With DFT-HSE06, we obtain for an oxygen–scandium defect pair (O_i–Sc_Si) in 4H-SiC (space group No. 186) (4H polytype, charge 0, spin 1/2, on the quasi-cubic site of Si, about Cs symmetry, nucleus: C with 4 Si at 1.88 to 1.89 Å, 2.87 Å from the atom with the most spin, mean of 2 alike) a ¹³C isotropic hyperfine parameter a_iso of 20.9 MHz, a b(¹³C) (where A∥ = a + 2b) of 4.63 MHz, a local spin population from Voronoi analysis of 0.042 electrons, a PAW-sphere s spin population of the atom of 0.004 electrons and a Np↑ − Np↓ in the atom's PAW sphere of 0.024 electrons.
Calculations on Sn on C's site next to a vacancy of C in C (space group Fd-3m) (charge -1, spin 1/2, about C2h symmetry, nucleus: C with 4 C at 1.52 to 1.55 Å, 2.4 Å from the atom with the most spin, mean of 4 alike) with DD-PBE0 on HSE06 geometries yield a ¹³C isotropic hyperfine parameter a_iso of 8.75 MHz, a b(¹³C) (where A∥ = a + 2b) of 1.77 MHz and a local spin population from Voronoi analysis of 0.012 electrons.